ScPd4ZnInGa (space group Immm) was studied in DFT-PBEsol, where its enthalpy of formation equals -0.70 eV atom⁻¹.